geminal-silanol-terminated α-quartz SiO2(0001) (9.7 OH nm⁻²), etch step (*O)SiF3 + CF4(g) → *OCF3 + SiF4(g) (CF4 breaking the last Si-O back bond; once the site has reacted with 1 HF), in-plane cell area of 1.44 nm² by rev-vdW-DF2//r²SCAN+rVV10 (remark: not checked against measurements) => ΔE_rxn with reactants and products at infinite separation 0.06 eV
the reaction WO2F* → WO2* + F* on W(110) by optB88-vdW//rev-vdW-DF2 (remark: this method puts whole depositions too far uphill) => reaction energy for separately adsorbed reactants and products 0.10 eV
hydrogenated amorphous silicon carbonitride (SiCN:H) with 39% H (modelled as Si36N22C28H54), reaction Si-N + HBr → Si-Br + H-N of one molecule with one Si-N bond, mean over 3 typical bonds by PBE0-D3(BJ) on r²SCAN+rVV10 geometries (remark: the same calculation in r2SCAN+rVV10 missed its lab check on reaction energies; the glass is a bond-switching model; many such bonds gave no path) => ΔE_rxn (vs. free molecule + empty glass, negative = favourable) -0.40 eV
amorphous phase of Si2N2O, reaction Si-N + HBr → Si-Br + H-N of one molecule with one Si-N bond, min. found across such bonds by PBE0-D3(BJ) on r²SCAN+rVV10 geometries (remark: the same calculation in r2SCAN+rVV10 missed its lab check on reaction energies; a learned potential made the glass) => ΔE_rxn (vs. free molecule + empty glass, negative = favourable) -1.22 eV
amorphous Al2O3 with 7.2 OH/nm², reaction OH* + CF3C2H4SH → C3H4F3S* + H2O, supercell area of 1.11 nm² by HSE06-D3(BJ)//r²SCAN+rVV10 (remark: not checked against measurements; one patch of a glass that a learned potential made; the slab has a lower form) => reaction energy to the adsorbed products, relative to the separated reactants -0.98 eV, reaction energy between isolated reactants and isolated products -0.12 eV, product desorption energy 0.85 eV
Al0.25Ga0.75N(0001)-(2×2):H with N adatoms, reaction Mg(C5H5)2(g) + H* → MgC5H5* + C5H6(g) (exchange with a surface group; the molecule's C atom bonds to the surface group's H atom, and the rest of the molecule stays on the surface) at a surface N adatom, surface supercell of 1.04 nm² by r²SCAN+rVV10 (remark: not checked against measurements; one random arrangement of the alloy) => energy of the separated products relative to the separated reactants 0.69 eV, pre-desorption reaction energy, from separated reactants to adsorbed products 0.00 eV, E_des of the gaseous product 0.69 eV
*SiI2OCH3 → *SiIOCH3 + *I on TaSi2(10-12) (Si-terminated) by RPBE//rev-vdW-DF2 (remark: not checked against measurements; a pose with a barely broken bond is lower; the surface itself rearranges) => reaction energy for separately adsorbed reactants and products -0.08 eV
the reaction RhO(acac)* → RhO* + acac* on Rh(211), acac: acetylacetonate by rev-vdW-DF2 (remark: this method puts whole depositions too far uphill) => reaction energy for separately adsorbed reactants and products -0.18 eV